At the r²SCAN level, a Zn atom (bonded to 4 O at 1.90 to 2.07 Å) in amorphous InGaZnO4 of low density (5.53 g/cm³) (defect-free, quenched sample 6) (remark: such values missed their lab check; a learned potential made the glass) shows a ⁶⁷Zn quadrupole coupling constant (C_Q) of -26.6 MHz and a ηQ of 0.34.
At the HSE06-D3(BJ)//r²SCAN+rVV10 level, the reaction O-H* + SiPh(OMe)3 → O-Si(OMe)3* + C6H6 (first ligand exchange) on amorphous SiO2 with 4.1 OH groups per square nanometer (1.45 nm² cell) (remark: r2SCAN+rVV10 missed its lab check on barriers; one patch of a glass that a learned potential made) shows an activation barrier from the adsorbed state of 1.90 eV, an energy of the transition state above the separated reactants of 0.28 eV, an energy barrier of the reverse surface reaction, from adsorbed products of 2.55 eV and an overall activation energy, largest rise from any state to a later one, with desorption included of 1.90 eV.
According to PBE0-D3(BJ), the gas-phase reaction ScCp2(NEt2) → ScCp2 + NEt2 has a Sc-L bond length in the reactant (L = leaving ligand, bound through N) of 2.048 angstrom, a summed Wiberg-Mayer bond order to the departing ligand of 0.91, a relaxed stretching force constant of the bond being broken of 218 N/m, a Σq_Bader over the atoms of the leaving ligand, reactant state of -0.63 e and a vertical bond dissociation energy, electronic energy only of 353 kJ/mol.
At the r²SCAN+rVV10 level, antiparallel bilayer HfS2 with AbC AcB stacking (sites lettered from the bottom, anions in capitals, doped by two symmetric gates, carriers at 300 K, atoms held fixed, steps are vacuum above minus below, each extrapolated to the plane midway between the outermost atoms) (remark: this method missed its lab check) shows a step in electrostatic potential with 3×10¹³ free holes per cm² of 14.3 mV, a step in electrostatic potential with 1×10¹³ free holes per cm² of 18.6 mV, a step in electrostatic potential with 0.3×10¹³ free holes per cm² of 25.2 mV, a potential step ΔV at zero doping of 33.1 mV, a ΔV at ne = 0.3×10¹³ cm⁻² of 21.4 mV and a ΔV at ne = 1×10¹³ cm⁻² of 11.6 mV.
According to HSE, Re on Ge's site in diamond-cubic Ge (space group Fd-3m) (remark: a further charge may be stable; this method missed its lab check) has a highest thermodynamically stable charge state of 0.00 e and a lowest stable defect charge state of -1 e.
According to PBEsol on r²SCAN+rVV10 geometries, a free-standing (111) slab of polar orthorhombic (Pca21) Hf0.5Zr0.5O2 with 5 cation layers (polar axis c, Hf and Zr in alternate planes, at -1.5% biaxial strain, with 1 × (OH⁻ added on the positive face and H⁺ added on the negative face) per 44 Å² cell) (remark: not checked against measurements) has a specific surface energy (mean of both faces, relative to the equally strained crystal and free H2O at 0 K) of 0.87 J/m², an energy relative to the bulk monoclinic (P21/c) phase without strain and free H2O at 0 K of 310.6 meV per cation, a ΔE_bulk of the parent crystal at the same strain vs. the strain-free m-phase (P21/c) of 70.5 meV per cation and a ΔE_rxn per pair of charges added to the faces (clean-slab reference, H2O consumed, exothermic if negative) of -2.333 eV.
At the HISS level, an Si2=N• dangling bond near the Si3N4/Si(001) interface (3.3 Å into the amorphous Si3N4 from interface 1, total charge 0, reaction: N• + H2 → N-H + H) (remark: one path at one site in one model; the bonds that change differ from those named; an end point may not be fully relaxed; the path dips below its end; not checked against measurements) shows an energy of the final state with respect to the neutral dangling bond plus free H2 of 0.08 eV.
According to HISS, molecular O2 trapped interstitially in an amorphous In/Ga/Zn oxide, In:Ga:Zn = 1:3:6 (at a site beside a void where it rests at charge 0 as a triplet O2 molecule, with O bonded to no metal, and O bonded to no metal) (remark: a learned potential made the glass; not checked against measurements, and a related check on crystals missed; one site in one model) has an E_CBM - E(-2/0) of 0.89 eV, an E_CBM - E(-1/0) of 0.73 eV and an E_CBM - E(-2/-1) of 1.04 eV.